DFT results

| crystal | case | method | remark | result |
|---|---|---|---|---|
| bare amorphous HfO2 | Cl atom (bonded to Hf of the surface) of reacted HCl (split into Cl (on Hf) and H (on O)), coverage 0.84 per nm² | r2SCAN ΔSCF on r2SCAN+rVV10 geometries | not checked against measurements; one small patch, and a learned potential made the glass; other products may be lower | Cl 2p3/2 core-level shift (CLS) from the line of Cl bound to H in gas-phase HCl -3.79 eV; Cl 2p3/2 binding-energy shift excluding final-state relaxation, relative to Cl bound to H in gaseous HCl -1.26 eV; final-state component ΔE_final of the Cl 2p3/2 shift from Cl bonded to H in HCl gas -2.53 eV |
| fluorinated wurtzite ZnO(0001), with 5.6 bridging F per nm² | Cl atom (bonded to 3 Zn of the surface) of reacted SiMe3Cl (split into C3H9FSi (with F from the slab, with no bond to the surface) and Cl (on Zn)), coverage 0.92 per nm² | PBEsol ΔSCF on r2SCAN+rVV10 geometries | not checked against measurements; the slab has an unscreened polarization field; other products may be lower | core-level shift (CLS) of Cl 2p3/2 with respect to Cl bound to Si in the free chlorotrimethylsilane molecule -1.00 eV |
| am-Al2O3 with a surface OH concentration of 7.2 per nm² | Cl atom (bonded to Ta) of intact adsorbed TaCl5, coverage 0.90 per nm² | PBEsol ΔSCF on r2SCAN+rVV10 geometries | not checked against measurements; one small patch, and a learned potential made the glass; the surface is metastable, as it has a lower form; a bond of the surface opens | core-level Cl 2p3/2 binding-energy shift relative to Cl bonded to Ta in gaseous TaCl5, a mean over 5 such atoms -3.22 eV |
| clean monoclinic ZrO2(-111) surface | Cl atom (bonded to Si; Cl-Si 2.04 Å; one of 2 alike) of intact adsorbed Si2Cl6, coverage 0.75 per nm² | r2SCAN ΔSCF on r2SCAN+rVV10 geometries | not checked against measurements; at best metastable, as a reacted form is lower | Cl 2p3/2 core-level shift (CLS) from the line of Cl bound to Si in gas-phase Si2Cl6 -1.66 eV; Cl 2p3/2 binding-energy shift excluding final-state relaxation, relative to Cl bound to Si in gaseous Si2Cl6 -0.70 eV; final-state component ΔE_final of the Cl 2p3/2 shift from Cl bonded to Si in Si2Cl6 gas -0.96 eV |